First-principles data

Ta(HN(CH<sub>3</sub>)<sub>2</sub>)(NH)* dissociation to Ta(NH)* + HN(CH<sub>3</sub>)<sub>2</sub>* on ε-TaN(10-11) (N-terminated) by rev-vdW-DF2 → magnitude of the TS imaginary frequency with the slab atoms held fixed 160 cm^-1, q<sub>Bader</sub>(ads) at the TS -0.21 e
GB diffusion of O in bcc Ta (along the Σ5(310)[001] STGB) by PBEsol (remark: the same calculation in r2SCAN missed its lab check) → energy change on segregation from the lowest-energy site in bulk Ta (negative if energetically favourable) -0.47 eV
α-cristobalite SiO<sub>2</sub>(101) slab bearing 4.9 single silanols (≡Si-OH) per square nanometer of surface, band of the Si-O stretch of OH bonded to Si (2 modes per cell) at the reacting site after the step O-HfBr3* + NH3 → O-HfBr2(NH2)* + HBr (earlier: HfBr4 binds at O-H and loses Br as HBr), supercell cross-section 1.6 nm² by PBEsol (remark: another conformer than in r2SCAN+rVV10; the product may have lower forms) → d<sub>avg</sub> of the bonds involved in the stretching mode 1.619 Å
bare Pt(111), ordered monolayer of the alcohol C18H38O (R-OH → RO* + ½ H2, R = octadecyl), 4.28 molecules per nm², 2 per cell by rev-vdW-DF2 (remark: this kind of calculation missed its lab check; such tilts were far too large) → mean polar angle of the tail axes w.r.t. the surface normal 41 degrees
Si DB (3 N back-bonds) with B on the Si site, Si<sub>3</sub>N<sub>4</sub> on polar Al<sub>0.25</sub>Ga<sub>0.75</sub>N, near-interface, amorphous Si<sub>3</sub>N<sub>4</sub> on Al<sub>0.25</sub>Ga<sub>0.75</sub>N(000-1) (N face), interface no. 2, 1.0 Å from the interface into the Si<sub>3</sub>N<sub>4</sub> by HISS (remark: one site in one model; not checked against measurements) → passivation reaction energy (negative if exothermic) exchanging atoms with α-rhombohedral B and Si (Fermi level at mid-gap of Al0.25Ga0.75N) 0.54 eV
interstitial H near the interface of amorphous La2O3 on amorphous SiO2, 4.0 Å into the amorphous La2O3 from interface 1, bonded to 1 O at charge +2, bonded to 2 La at charge -1, Fermi level at the VBM of amorphous La2O3, against H2 molecules by HSE06 (remark: one site in one model; not checked against measurements) → formation energy (q = +1) -3.35 eV
initially unpassivated rhodium (100) surface with bromine adsorbed to an areal density of 0.9 atoms/nm², reaction 1/2 Br2(g) → Br(surface), 1.15 nm^2 surface supercell by RPBE//r2SCAN+rVV10 (remark: r2SCAN+rVV10 missed its lab check) → average ΔE of reaction over the coverage range from zero to the present coverage -1.87 eV
amorphous Ga2O3, O atom (neighbours Ga at 1.82 Å (which has 4 O), Ga at 1.83 Å (4 O), Ga at 2.18 Å (5 O); 2.43 Å from the defect) at an O vacancy (charge +2; the missing O was bonded to 3 Ga; nearest metals Ga at 1.9 Å, Ga at 2.1 Å, Ga at 2.4 Å, Ga at 3.5 Å and Ga at 3.5 Å) by LAK with a full core hole on r2SCAN geometries (remark: such values missed their lab check; a learned potential made the glass) → O K-edge XAS onset shift vs. the same atom in the defect-free structure -0.64 eV, O K-edge absorption centroid shift relative to the same atom without the defect -0.29 eV
pristine Al(111), band of the Al-Si stretch of Si bonded to Al and three C (mixed with the motion of the slab's own bonds; 2 modes per cell) at the reacting site before the step SiMe3* → SiMe2* + Me* (earlier: SiMe3(NMe2) dissociates at its bond to NMe2), supercell cross-section 1.1 nm² by r2SCAN+rVV10 (remark: such values missed their lab check in r2SCAN+rVV10) → harmonic wave number of the lowest-energy mode in the band 352 cm^-1, max. harmonic freq. in the band 380 cm^-1
gas-phase reaction of Ir(hfac)(CO)<sub>2</sub> with HCl to give IrH(hfac)Cl(CO)<sub>2</sub>, hfac: hexafluoroacetylacetonate by ωB97X-D3(BJ) → Hirshfeld stockholder charge of the first reactant's iridium atom 0.10 e, Cl–H bond length (reacting bond, second reactant) 1.28 Å, Mayer bond order in reactant 2 of the Cl–H bond involved in the reaction 0.99, q<sub>Hirshfeld</sub>(Cl) in reactant 2 -0.13 e
gas-phase silylation Cu(iPr-amd) + SiH2Cl2 → Cu(SiHCl2) + HiPr-amd, HiPr-amd: N,N'-diisopropylacetamidine, iPr-amd: N,N'-diisopropylacetamidinate by transition-state theory with Eckart tunneling on PW6B95-D3(BJ)//ωB97X-D3(BJ) (remark: not checked against measurements; overstated, as the saddle lies below the reactants; the pair may be trapped as a complex) → log10 k at 100 °C (high-pressure limit, k in cm³ molecule⁻¹ s⁻¹) -11.5, log10 k at 200 °C (high-pressure limit, k in cm³ molecule⁻¹ s⁻¹) -12.4, log10 k at 300 °C (high-pressure limit, k in cm³ molecule⁻¹ s⁻¹) -12.9, log10 k at 400 °C (high-pressure limit, k in cm³ molecule⁻¹ s⁻¹) -13.2
gas-phase reactant complex (RC) in which (CH<sub>3</sub>)<sub>3</sub>CNH<sub>2</sub> meets Ni(acac)2 ahead of protolytic exchange to Ni((CH<sub>3</sub>)<sub>3</sub>CNH)(acac) + Hacac, triplet; Hacac: acetylacetone (enol), acac: acetylacetonate by ωB97M-V//ωB97X-D3(BJ) (ωB97X-V for some structures) (remark: not checked against measurements; a ground state's spin is unsure) → relative enthalpy at 298 K (vs. separated reactants) -97.2 kJ mol⁻¹
gaseous CoCp(vtms), name: (cyclopentadienyl)(vinyltrimethylsilane)cobalt by ωB97M-V without VV10//ωB97X-D3(BJ) → dipole moment μ 1.13 D
amorphous oxide with a metal composition of In:Ga:Zn = 2:3:1, O atom (bonded to 3 Ga; to 2 Ga and 1 Zn without the defect; 3.19 Å from the defect) at an O vacancy holding two H (charge +2; as one H on metal and a hydroxyl; the missing O was bonded to 1 In and 2 Ga; nearest metals Ga at 1.9 Å, In at 1.9 Å, Ga at 3.1 Å, Ga at 3.2 Å and Ga at 3.6 Å) by HSE06 on r2SCAN geometries (remark: such values missed their lab check; a learned potential made the glass; includes a lasting rearrangement of the glass; the sign means little, as η is near 1) → nuclear quadrupole coupling constant C_Q of ¹⁷O 4.07 MHz
beta-Si3N4 (space group P63/m), Al on Si's site next to O on N's site, on the N site with 3 Si neighbours at a mean 1.73 Å, net spin 1 μB at charge -1 and 0 μB at charge -2 by HISS + one-dimensional multiphonon theory with HSE06 coupling (remark: one charge is never the lowest (negative U); the pair isn't bound at some charges; such values missed their lab check badly, and real capture can be far faster) → σ<sub>n</sub> (direct multiphonon, 300 K, q = -1) 8.4e-19 cm²
amorphous InGaZnO4 of low density (4.75 g/cm³), O atom (neighbours Ga at 1.85 Å (which has 4 O), Zn at 1.91 Å (3 O), Ga at 1.92 Å (3 O); 3.11 Å from the defect) at an O vacancy with two H 3.0 Å away (charge +1; as H2; the missing O was bonded to 1 Ga and 2 Zn; the metals nearest to the vacant site are Ga at 1.8 Å, Zn at 2.6 Å, Zn at 2.8 Å, In at 3.1 Å and Ga at 3.7 Å) by HSE06 on r2SCAN geometries (remark: not checked against measurements; a learned potential made the glass; the structure isn't a minimum in HSE06; this form is never the stable one in HSE06) → ¹⁷O isotropic hyperfine coupling constant -100 MHz, ¹⁷O hyperfine tensor eigenvalue closest to zero -86.0 MHz, intermediate-magnitude ¹⁷O A-tensor principal component -87.0 MHz, largest-magnitude principal value of the ¹⁷O hyperfine tensor -126 MHz
decomposition of WO<sub>2</sub>Cl<sub>2</sub>* to WO<sub>2</sub>Cl* + Cl* over silicon-terminated tetragonal WSi<sub>2</sub>(112) with preadsorbed oxygen (12.9 atoms/nm²), cell cross-section 1.24 nm^2 by RPBE//rev-vdW-DF2 (remark: this method puts whole depositions too far uphill; the surface itself rearranges; an adsorbed state may be short-lived; it may split as it lands; the layer rearranges into a higher form than its reference, and a lower one may exist; may include a further rebuilding of the surface) → reaction energy with each species adsorbed separately -0.14 eV
a free-standing (001) film of 6 cation layers cut from antipolar orthorhombic (Pbca) Hf0.5Zr0.5O2, indexed on a 10.0 × 5.2 × 5.1 Å cell, Hf and Zr in alternate planes, bare, doped with 2 N for O and 1 O vacancy per 53 Å² cell, dopants in the second cation layer by r2SCAN+rVV10 (remark: not checked against measurements; includes a lasting rearrangement of the host; includes a move of the O vacancy to the surface) → ΔE<sub>sol</sub> (reactant NH<sub>3</sub>, product H<sub>2</sub>O) 2.793 eV per N, change in vacuum-level offset upon doping (face nearer the dopants minus far face) 0.58 eV
monoclinic hafnia (space group P2<sub>1</sub>/c), complex of Ta incorporated on the Hf sublattice and La incorporated on the Hf sublattice, charge -1, spin 1/2, about C1 symmetry, nucleus: Hf with 7 O at 2.06 to 2.26 Å, 3.41 Å from the atom with the most spin by r2SCAN on HSE06 geometries → Voronoi atomic spin population ρ 0.013 electrons
tetragonal rutile stannic oxide, Ga incorporated on the Sn sublattice, charge state +1, free-carrier scattering neglected, directionally averaged by HSE06 (partly with r2SCAN force constants) + T-matrix and Boltzmann transport (remark: the same calculation in r2SCAN missed its lab check on dopants that give free carriers; the defect's scattering is probably a little low) → number density of defects degrading the 300 K lattice thermal conductivity by 10% 1.7e+19 per cm³, number density of defects degrading the 300 K lattice thermal conductivity by 50% 2.5e+20 per cm³
the gas-phase protolysis Ni(CH2CHCH2)Cp + PH3 → Ni(CH2CHCH2)(PH2) + CpH by transition-state theory with Eckart tunneling on ωB97M-V//ωB97X-D3(BJ) (remark: this method missed its lab check on rates) → log10 of the per-collision reaction probability at 100 °C in the high-pressure limit -19.4, log10 of the per-collision reaction probability at 200 °C in the high-pressure limit -16.3, log10 of the per-collision reaction probability at 300 °C in the high-pressure limit -14.2, log10 of the per-collision reaction probability at 400 °C in the high-pressure limit -12.7
RuCl2(CO)3* + Al* → AlCl* + RuCl(CO)3* on RuAl(110) (mixed Al/Ru termination) by RPBE//rev-vdW-DF2 (remark: this method puts whole depositions too far uphill) → reaction energy with each species adsorbed separately -1.23 eV
TiN(111)/o-Hf<sub>0.5</sub>Zr<sub>0.5</sub>O<sub>2</sub>/TiN(111) capacitor, Zr atom (bonded to 1 H at 2.05 Å and 6 O at 2.13 to 2.40 Å; bonded to the added H; 2.5 Å into the orthorhombic Hf0.5Zr0.5O2 from the electrode's outer plane that the polarization points towards) at interstitial H (1.8 Å into the orthorhombic Hf0.5Zr0.5O2 from the electrode's outer plane that the polarization points towards) in a stack by r2SCAN ΔSCF (remark: atoms' shifts narrowly missed their lab check; one small model of the interface; the stack's own moments are left out; a final state screened by an electron from the metal, up to 1 eV under the poorly screened one; the oxide's binding energies are probably too high) → ΔE<sub>B</sub>(Zr 3d) relative to ZrF<sub>4</sub> vapor (solid referred to the Fermi level, vapor to the vacuum level) -10.07 eV
N vacancy close to the SiO<sub>2</sub>/Al<sub>0.25</sub>Ga<sub>0.75</sub>N interface for the two polar orientations of Al<sub>0.25</sub>Ga<sub>0.75</sub>N, 5.9 Å inside Al<sub>0.25</sub>Ga<sub>0.75</sub>N from its N-polar (000-1) interface with SiO<sub>2</sub> (interface 2), bonded to 2 Al and 2 Ga by HSE06 (remark: one site in one model; shallow levels aren't counted) → lowest-energy charge state with the Fermi level at the Al<sub>0.25</sub>Ga<sub>0.75</sub>N valence band edge 3 e, thermodynamically stable charge state at E<sub>F</sub> = E<sub>CBM</sub> in Al<sub>0.25</sub>Ga<sub>0.75</sub>N -1 e